With transition-state theory on optB88-vdW//r²SCAN+rVV10 (no better than guessing on published processes), we obtain for the initial uptake of MoCl5 after the inhibitor pyridine (100 Pa; a full layer wherever it stays) on bare TiN(100) versus amorphous SiO₂ with 4.1 OH per nm² (P_prec = 10 Pa) (remark: r2SCAN+rVV10 missed its lab check on sticking probabilities; first steps on ideal surfaces, not a film's selectivity; one patch of a glass that a learned potential made; the limits are for a further step that takes 1 s or no time; the slab has a lower form; this approach missed its lab check on selectivity; uptake on SiO2 may be too low; uptake on TiN(100) may be too high) a log₁₀ of uptake rate on TiN(100) over SiO₂ (lower limit, 400 °C) of -2.3, a log₁₀ of uptake rate on TiN(100) over SiO₂ (lower limit, 550 °C) of -4.7, an upper estimate of the log10 relative uptake rate, TiN (100) versus SiO₂, at 400 °C of 0.4 and an upper estimate of the log10 relative uptake rate, TiN (100) versus SiO₂, at 550 °C of 1.0.